Computed values

Ti(NH)Br3* → TiNBr3* + H* on N/Ti-terminated TiN(100) / optB88-vdW//rev-vdW-DF2 (remark: this method puts whole depositions too far uphill) / ΔE_rxn (species adsorbed separately) 0.91 eV
fluorinated α-Al2O3 (0001) surface with an F coverage of 15.3 nm⁻², ligand transfer F* + Si(CH3)4 → CH3* + SiF(CH3)3, which hands CH3 to a top Al atom (originally bonded to 3 O and 3 F), surface unit cell of 1.37 nm² / HSE06-D3(BJ)//r2SCAN+rVV10 (remark: not checked against measurements; a surface atom is also pulled from its site; the product has a lower form) / overall reaction energy, separated reactants to separated products 2.58 eV / product desorption energy 0.86 eV
Si(100)-(2×1), with one F on each dimer atom, etch step (*Ge)SiF3 → *GeF + SiF2(g) (SiF2 leaving; once the site has reacted with 2 F2; Ge in place of three of the site's Si neighbours), 1.18 nm² cell / r2SCAN+rVV10 (remark: this method missed its lab check on desorption) / ΔE to the separated products 3.48 eV / product desorption energy 0.55 eV
reaction Mo(N(CH3)2)4* + O* → Mo(CH3NCH2)(N(CH3)2)3* + OH* on Mo(321) / rev-vdW-DF2 (remark: this method puts whole depositions too far uphill) / ΔE_rxn (species adsorbed separately) -0.01 eV
reaction Ti(C2H5)CpCl2* → Ti(C2H4)CpCl2* + H* on Al-terminated γ-TiAl(110) / RPBE//rev-vdW-DF2 (remark: this method puts whole depositions too far uphill) / ΔE_rxn (species adsorbed separately) 0.26 eV
CCHCHCHC* + O* → CCHCCHC* + OH* on Ni(111) / rev-vdW-DF2 (remark: not checked against measurements) / ΔE_rxn (species adsorbed separately) 0.90 eV
C2H6* → C2H5* + H* on Co/Si-terminated CoSi2(110) / optB88-vdW//rev-vdW-DF2 (remark: not checked against measurements) / ΔE_rxn (species adsorbed separately) 0.07 eV
reaction CHNH* → CNH* + H* on Si-terminated ZrSi2(021) (axes c < a < b) / optB88-vdW//rev-vdW-DF2 (remark: not checked against measurements) / ΔE_rxn (species adsorbed separately) 0.30 eV
methyl-functionalized amorphous SiO2 (model of SiOCH) with 2.8 Si-CH3/nm² and 1.4 OH/nm², reaction [C5H8O2]H* + RuO4 → [C5H8O2]ORuO2(OH)* at a full inhibitor layer of pivalic acid (bound by tBuCOOH + OH* → C5H9O2* + H2O; 0.7 per nm²), 1.45 nm² surface unit cell / ωB97M-V//r2SCAN+rVV10 (remark: not checked against measurements; one patch of a glass that a learned potential made; the slab may have a lower form) / energy of the adsorbed products relative to the separated reactants -2.57 eV
reaction HI* → H* + I* on Al-terminated θ-CuAl2(001) precovered with 13.7 O per nm², 1.46 nm² surface supercell / RPBE//rev-vdW-DF2 (remark: not checked against measurements; the surface itself rearranges; the layer rearranges into a lower form than its reference; an adsorbed state may be short-lived; the layer has a lower arrangement that the search missed; may include a further rebuilding of the surface) / ΔE_rxn (species adsorbed separately) -2.80 eV
CH3OH* → CH3O* + H* on Rh(111) / rev-vdW-DF2 (remark: not checked against measurements) / ΔE_rxn (species adsorbed separately) -0.20 eV
a-Si3N4 with 4.3 NH2/nm² and 4.3 NH/nm², reaction [C5H7O2]* + WF6 → F* + [C5H7O2]WF5 at a full inhibitor layer of acetylacetone (enol) (bound by Hacac + NH2* → C5H7O2* + NH3; 3.4 per nm²), 1.16 nm² surface unit cell / optB88-vdW//r2SCAN+rVV10 (remark: not checked against measurements; its edge-sharing tetrahedra may be unusually reactive; one patch of a glass that a learned potential made; the slab has a lower form) / energy of the adsorbed products relative to the separated reactants -0.70 eV / overall reaction energy, separated reactants to separated products 0.02 eV
reaction Al(C2H5)2(Cp)* → Al(C2H5)2* + (Cp)* on Al-terminated Al3Ta(110) / rev-vdW-DF2 (remark: this method puts whole depositions too far uphill) / ΔE_rxn (species adsorbed separately) -0.71 eV
surface reaction CH3C_ads → CH3_ads + C_ads over Ir(111) / rev-vdW-DF2 (remark: not checked against measurements) / ΔE_rxn (species adsorbed separately) 0.97 eV
the reaction CH3C(CH2)CHC(CH3)CH2O* → CH3C(CH)CHC(CH3)CH2O* + H* on Ru(10-11) / optB88-vdW//rev-vdW-DF2 (remark: not checked against measurements) / ΔE_rxn (species adsorbed separately) -0.48 eV
clean W(110), reaction Mo(CO)6 → Mo(CO)5* + CO* at a full inhibitor layer of benzaldehyde (bound by benzaldehyde → C7H5O* + ½ H2; 2.0 per nm²), 1.48 nm² surface unit cell / r2SCAN+rVV10 (remark: not checked against measurements) / energy of the adsorbed products relative to the separated reactants -1.68 eV
carbon-bridged OSG (SiCOH) with bridging CH2:O = 1:3 (model Si32C16O48H32), reaction Si-C + H2O → Si-OH + H-C of one molecule with one Si-C bond, one site picked for a low-lying TS, d(Si–C) = 1.86 Å, attacked Si bound to 3 O + 1 C, leaving C to 2 H + 2 Si, ∠Si–C–X = 110°, 110°, 112° / PBE0-D3(BJ) on r2SCAN+rVV10 geometries (remark: the same calculation in r2SCAN+rVV10 missed its lab check on reaction energies; the glass is a bond-switching model) / energy of reaction from the separated gas molecule and glass, negative when energetically favored -0.81 eV
a-HfO2 with a surface OH coverage of 6.7 per nm², reaction O-[C4H12NSi]* + Hf(MeCp)2Me2 → O-Hf(MeCp)2Me* + [C4H12NSi]Me (Hf(MeCp)2Me2 = dimethylbis(methylcyclopentadienyl)hafnium) at a full inhibitor layer of bis(dimethylamino)dimethylsilane (bound by SiMe2(NMe2)2 + H* → SiC4H12N* + C2H7N; 1.7 per nm²), less one molecule per cell,, 1.19 nm² surface unit cell / rev-vdW-DF2//r2SCAN+rVV10 (remark: not checked against measurements; one patch of a glass that a learned potential made; other bonds change too) / energy of the adsorbed products relative to the separated reactants -1.21 eV / overall reaction energy, separated reactants to separated products -0.18 eV
reaction Rh(acac)(CO)2* + H* → Rh(CO)2* + Hacac* on Al/Rh-terminated RhAl(110), Hacac: acetylacetone (enol), acac: acetylacetonate / r2SCAN+rVV10//rev-vdW-DF2 (remark: this method puts whole depositions too far uphill) / ΔE_rxn (species adsorbed separately) 0.03 eV
clean Cu(111), reaction SiMe3(NMe2) → C5H14NSi* + H* (by C-H scission; SiMe3(NMe2) = (dimethylamino)trimethylsilane), 0.88 nm² surface unit cell / rev-vdW-DF2//r2SCAN+rVV10 (remark: not checked against measurements) / energy of the adsorbed products relative to the separated reactants -0.09 eV
(CH3)3CN_ads → CH3C(CH2)(CH3)N_ads + H_ads on silicon-terminated tetragonal MoSi2(112) / optB88-vdW//rev-vdW-DF2 (remark: not checked against measurements; the surface itself rearranges) / ΔE_rxn (species adsorbed separately) -0.41 eV
reaction MoH2(Cp)* → MoH(Cp)* + H* on Si-terminated Mo3Si(110) / RPBE//rev-vdW-DF2 (remark: this method puts whole depositions too far uphill) / ΔE_rxn (species adsorbed separately) -0.04 eV
conversion of adsorbed AlH(CH3)2Cl and adsorbed RuCl(CO)3 into adsorbed Al(CH3)2Cl and adsorbed RuHCl(CO)3 on Al-terminated RuAl(100) / r2SCAN+rVV10//rev-vdW-DF2 (remark: this method puts whole depositions too far uphill) / ΔE_rxn (species adsorbed separately) 0.45 eV
the reaction NH2NH* → NH2N* + H* on N-terminated ε-TaN(10-11) / RPBE//rev-vdW-DF2 (remark: not checked against measurements) / ΔE_rxn (species adsorbed separately) -0.87 eV
reaction H2O* + I* → HI* + OH* on Ru/Si-terminated CsCl-type RuSi(110) / rev-vdW-DF2 (remark: not checked against measurements) / ΔE_rxn (species adsorbed separately) 1.07 eV
the reaction SiI3* → SiI2* + I* on Si/Ti-terminated C54-TiSi2(131) (axes a < b < c) / r2SCAN+rVV10//rev-vdW-DF2 (remark: not checked against measurements) / ΔE_rxn (species adsorbed separately) -0.46 eV
the reaction acac* → CH3C(O)CHC(CH2)O* + H* on Sc/Si-terminated ScSi(010) (axes c < a < b), acac: acetylacetonate / rev-vdW-DF2 (remark: not checked against measurements; the program warned about an electronic state) / ΔE_rxn (species adsorbed separately) -0.48 eV
the reaction Al(CH3)3Br* + ScBr2* → Al(CH3)2Br* + Sc(CH3)Br2* on Al/Sc-terminated Al3Sc(111) / optB88-vdW//rev-vdW-DF2 (remark: this method puts whole depositions too far uphill; an adsorbate has partly split) / ΔE_rxn (species adsorbed separately) -0.61 eV
splitting of chemisorbed SiH2CH2CHCH2 into adsorbed SiHCH2CHCH2 and a hydrogen adatom on Si-terminated NiSi2(111) / r2SCAN+rVV10//rev-vdW-DF2 (remark: not checked against measurements) / ΔE_rxn (species adsorbed separately) -0.31 eV
SiI2N(C(CH3)(NCH(CH3)2))(CH(CH3)2)* → iPr-amd* + SiI2* on the Ni-terminated δ-Ni2Si(100) surface (axes b < a < c), iPr-amd: N,N'-diisopropylacetamidinate / rev-vdW-DF2 (remark: not checked against measurements; a bond is so stretched that an adsorbate may be little more than its pieces) / ΔE_rxn (species adsorbed separately) -0.85 eV
the reaction CCCC* → CCC* + C* on Al/Co-terminated CoAl(110) / rev-vdW-DF2 (remark: not checked against measurements; the program warned about an electronic state) / ΔE_rxn (species adsorbed separately) 0.15 eV
disordered RuO2 layer on Ru(0001), with 3.8 OH per nm² (a model of ruthenium's native oxide), reaction aniline → NHPh* + H* (by N-H scission), 1.57 nm² cell / r2SCAN+rVV10 (remark: not checked against measurements; one patch of a glass that a learned potential made) / reaction energy from the separated reactants to the adsorbed products, with the surface annealed -0.95 eV